## Nb5B3C in Cmcm, no. 63
PBEsol, Reuss's bound at 300 K results
BR (300 K, PBEsol): 255.5 GPa

## SmB2C2 in P4/mbm
PBEsol, Reuss's bound at 300 K results
BR (300 K, PBEsol): 157 GPa

## La(CN2)F in Cmcm, no. 63
PBEsol, Reuss's bound at 300 K results
BR (300 K, PBEsol): 86 GPa

## Mo2Zn9Al3 in P-3m1, no. 164
PBEsol, Reuss's bound at 300 K results
BR (300 K, PBEsol): 108.5 GPa

## neodymium monosulfide in Fm-3m, no. 225
PBEsol, Reuss's bound at 300 K results
BR (300 K, PBEsol): 92.5 GPa

## Th4Ge3 in I-43d, no. 220
PBEsol, Reuss's bound at 300 K results
BR (300 K, PBEsol): 85.7 GPa

## Zr2Ga in I4/mcm, no. 140
PBEsol, Reuss's bound at 300 K results
BR (300 K, PBEsol): 110.9 GPa

## zinc-blende gallium(III) phosphide
PBEsol, Reuss's bound at 300 K results
BR (300 K, PBEsol): 83 GPa
measured: bulk modulus = 88.7 GPa (zincblende)

## CaMgTl2 in Fm-3m, no. 225
PBEsol, Reuss's bound at 300 K results
BR (300 K, PBEsol): 36 GPa

## Zr3Ta2Ir3N in P63/mcm, no. 193
PBEsol, Reuss's bound at 300 K results
BR (300 K, PBEsol): 230.7 GPa

## niobium dihydride in P63mc, no. 186
PBEsol, Reuss's bound at 300 K results
BR (300 K, PBEsol): 160 GPa

## La2Rh2In in P4/mbm, no. 127
PBEsol, Reuss's bound at 300 K results
BR (300 K, PBEsol): 86 GPa